Calculated properties

hybrid DFT (HSE06) run on LaPd in Pnma finished: density of states within about 0.4 eV of the Fermi level = 0.588 states/eV per atom
DFT (r2SCAN) run on monoclinic PbIn₉Ag₂ in #12, far pair finished: shortest distance between the two Pb atoms = 3.644 Å
optB88-vdW run on (110) monoclinic Au₃Pd₇ surface in #12, 7.6 Å film finished: work function = 5.25 eV
N12 run on Sr2IrCu3Ga4 in P-4m2, neutral Ir interstitial, 30-atom cell, from the pure elements (remark: doubtful: it includes the strain energy of another functional's geometry) finished: defect formation energy = 0.72 eV
hybrid DFT (HSE06) run on (11-20) trigonal AlGeO₃ surface in #162, 7.3 Å film finished: surface energy = 1.51 J/m2
DFT-PBEsol run on tetragonal VCs₂Cl₄Br₂ in #139, Sr replacing Cs, 1 in 8 finished: density of states within about 0.4 eV of the Fermi level = 0.445 states/eV per atom, spin polarisation near the Fermi level = 99.61 %, net spin moment of the cell = 5 μB, largest spin moment on one atom = 1.276 μB
DFT (r2SCAN) run on (110) cubic PdRhScMg surface in #216, 4.5 Å film finished: density of states within about 0.2 eV of the Fermi level = 0.357 states/eV per atom
DFT (r2SCAN) run on (100) monoclinic TaVC₂ surface in #12, 12.9 Å film finished: surface energy = 1.49 J/m2